First-principles data

At the PET-MAD-S 1.6 (machine-learned potential) level, tetragonal CaY2SbN (space group P4/mmm) (remark: without LO-TO splitting) shows a highest optical phonon frequency at Γ of 365 cm-1.
According to r2SCAN, tetragonal Cs2GeCl5Br (space group I4mm) (+1.6% uniaxial strain along [110], other dimensions held) has a lowest q = 0 optical phonon frequency ν_opt (minus sign if imaginary) of 45.80 cm-1.
In experiments on unstrained InGaZnO4 (R-3m), the band gap is 3.5 eV (single crystal). According to HSE06, rhombohedral indium gallium zinc oxide (space group R3m) (-3% biaxial strain in the (11-20) plane) has a computed lowest direct band-gap energy E_dir of 3.057 eV.
According to r2SCAN, orthorhombic BaMg2SeS2 (space group Immm) (-1.5% uniaxial strain along [001]) has a longest S bond length in the first coordination shell of 2.649 Å and a mean lateral strain ε_lat of 0.389 %.
According to r2SCAN, monoclinic LuScHf2Ge8 (space group Cm) has a density of electronic states g(E) within roughly 0.4 eV on either side of the Fermi level of 0.274 states/eV per atom, a Γ-point frequency of the computational cell's topmost phonon branch of 255.3 cm-1 and an alloy formation enthalpy from the Amm2 parent compounds ScHfGe4 and LuHfGe4 of 2.827 meV per atom.
At the LDA level, tetragonal GePb3 (space group I-42d) shows a formation enthalpy of 0.2 eV/atom.
According to PBEsol, trigonal SrNiSeO6 (space group P312) (at 2 GPa) (remark: doubtful) has a low-frequency dielectric constant of 11.
At the WC level, orthorhombic LaScGe2 (space group Amm2) shows a density of electronic states g(E) within roughly 0.2 eV on either side of the Fermi level of 0.791 states/eV per atom and an average electron speed at the Fermi level of 2.829 10⁵ m/s.
According to SevenNet-l3i5 (machine-learned potential), tetragonal Nb2Mo (space group P4/mmm) has a volume per atom of 17 Å³/atom.
According to AM05, Pb3SnTe4 (space group C2/m) has a formation enthalpy of -0.4 eV/atom.
According to HISS, Mg4LaSi3 (space group P4/mmm) (on the lattice of Mg4LaGa3) has a density of electronic states g(E) within roughly 0.2 eV on either side of the Fermi level of 0.237 states/eV per atom.
According to PBEsol, monoclinic RbTlI2O6 (space group Pm) has a compression modulus of 28 GPa.
According to r2SCAN, tetragonal Ta5Mo3 (space group P4/mmm) has a basal-plane resistivity due to electron-phonon scattering at 300 K of 10.02 uOhm cm, an e-ph resistivity at 300 K (I ∥ c) of 17.55 uOhm cm, a λep of 0.657 and an electronic MFP λe (T = 300 K) of 7.274 nm.
At the PBEsol level, tetragonal ordered Al0.2Ga0.8N (space group I4/m) (remark: doubtful) shows a CBM effective mass of 0.26 m_0.
At the r2SCAN level, TiMoInC (space group P63mc) shows a formation enthalpy of -0.5 eV/atom.
At the optB86b-vdW level, trigonal Sr3SSe2 (space group P-3m1) (+1% uniaxial strain along [1-100], other dimensions held) shows a strain-induced change in total energy of 0.693 meV per atom and an applied uniaxial stress (σ > 0 for tension) of 0.842 GPa.
At the PBEsol level, monoclinic K3Ag2AuCl6 (space group C2/m) (remark: doubtful) shows a hole effective mass mh* harmonically averaged over directions of 3.045 m_0.
At the DD-RSH-CAM level, trigonal Mg3Cd3Se2Te4 (space group P3m1) shows a computed lowest direct band-gap energy E_dir of 2.147 eV.
According to HSE06, tetragonal Y3Ir2Au (space group P4/mmm) has a computed electronic band gap of 0.0 eV.
According to r²SCAN+SOC, YNiAuZn (space group R3m) has a computed electronic band gap of 0.0 eV.
According to MACE-MPA-0 (machine-learned potential), tetragonal BaSr2SnN (space group P4/mmm) has a volume per atom of 32 Å³/atom.
At the PBEsol level, trigonal LiSrCuF6 (space group P312) (+2.25% uniaxial strain along [1-100]) shows a total magnetic moment per atom of 0.2 μ_B/atom.
According to r²SCAN+D3(BJ), rhombohedral Zr3S2Se4 (space group R3) has a computed electronic band gap of 0.8 eV.
At the SevenNet-l3i5 (machine-learned potential) level, tetragonal Ru5PdSi4 (space group P4/mmm) shows a formation enthalpy of -0.5 eV/atom.